At the r2SCAN molecular dynamics level, a recoiling Si atom in Si3N4 (β-Si3N4 structure, bonded to 4 N, 182-atom cell at 0 K, kicked along [-0.23 -0.31 0.54 1], 41° from pointing at a bonded neighbour, on a line that passes 0.8 Å from the N atom 3.8 Å ahead, one trajectory after a recoil of 56.3 eV) shows a number of vacant N sites left of 0.00, a number of vacant Si sites left of 1, a number of atoms left out of place (interstitial, shifted or on another element's site) of 2, a number of atoms that took a like atom's site of 1 and a final distance of the struck atom from its site of 3.9 Å.
At the r2SCAN molecular dynamics level, a recoiling N atom in Si2N2O (sinoite structure, axes c < b < a, bonded to 3 Si, 200-atom cell at 0 K, kicked along [0.34 0.45 -1], 51° from pointing at a bonded neighbour, on a line that passes 1.3 Å from the Si atom 1.1 Å ahead, one trajectory after a recoil of 17.2 eV) shows a number of vacant N sites left of 1, a number of vacant O sites left of 0.00, a number of vacant Si sites left of 0.00, a number of atoms left out of place (interstitial, shifted or on another element's site) of 2, a number of atoms that took a like atom's site of 0.00 and a final distance of the struck atom from its site of 3.6 Å.